When the reaction Ru(dmpd)* + H2 → RuH* + Hdmpd on methylated amorphous SiO2 (a model of SiOCH), with 2.8 Si-CH3 and 1.4 OH per nm², carrying the product of O-H* + Ru(dmpd)2 → O-Ru(dmpd)* + Hdmpd (1.45 nm² cell) is calculated with optB88-vdW//r2SCAN+rVV10 (remark: not checked against measurements; one patch of a glass that a learned potential made; the precursor's own reaction is doubtful; the slab may have a lower form), the ΔEr for forming the adsorbed products from the non-interacting reactants is -0.34 eV, the ΔE, separated reactants → separated products is 3.27 eV, the overall reaction energy, separated reactants to separated products (annealed surface) is 2.89 eV and the E_des of the gaseous product is 3.61 eV.